Computed values

According to MS-PBEl, SrNbPSe2 (space group P4/mmm, No. 123) has an average volume per atom of 25.5 Å3/atom.
According to HSE06, strontium tantalum oxide (SrTa2O6) (space group P-31m, No. 162) has a theoretical energy band gap of 6.04 eV. As measured, SrTa2O6 (phase not stated) has a band gap of 4.4 eV (powder).
According to LDA+U, Ag3NpO4 (space group Fmmm) has a net magnetization of 0.25 μB/atom.
At the SevenNet-0 (machine-learned potential) level, Mg3VCo4 intermetallic (space group R-3m, No. 166) shows an average volume per atom of 13.2 Å3/atom.